DFT results

* monoclinic La3KCs2Se6 (C2/m): GGA-PBEsol shear modulus (Hill average) 18.66 GPa, Young's modulus (Hill average) 47.41 GPa, highest zone-centre vibration of the computed cell 162.6 cm⁻¹, Poisson's ratio (Hill average) 0.270, longitudinal speed of sound in a polycrystal 3.490 km/s, transverse speed of sound in a polycrystal 1.958 km/s
* hexagonal AuSb (P63/mmc): LAK volume 26 Å³ per atom
* tetragonal Rh6ZrHf (P4/mmm), using the HfNbRh6 cell parameters: GGA-PBEsol resistivity from phonons at 300 K (in the basal plane) 10.51 μΩ cm, resistivity from phonons at 300 K (along c) 10.28 μΩ cm, electron-phonon coupling constant λ 0.327, electrons' mean free path at 300 K 8.851 nm
* Mg2Hg2RhNi (C2): OFR2 formation energy -0.2 eV per atom
* tetragonal ZnZrMg (P4/nmm), (001) plane strained biaxially by +3.6%: PET-MAD-S 1.6 (machine-learned potential) volume 20 Å³ per atom
* tetragonal BiY2O2 (I4/mmm), (100) plane strained biaxially by -2.4%: HSE (remark: without LO-TO splitting) highest zone-center phonon frequency 550 cm⁻¹
* tetragonal Pd8Si3Ge (I4mm): r2SCAN+SOC density of states within about 0.4 eV of the Fermi level 0.174 states/eV per atom, energy of mixing from Pd2Si and Pd2Ge in the P4/nmm structure 2.537 meV/atom
* monoclinic Zn6ScZrY4 (C2/m): HSE density of states within about 0.4 eV of the Fermi level 0.646 states/eV per atom